HSE06 predicts that a (010) slab of thallium mercury chloride (TlHgCl₃) (space group Pnma) (film 4.3 angstroms in thickness) has an ionization potential (IP) of 7.70 eV.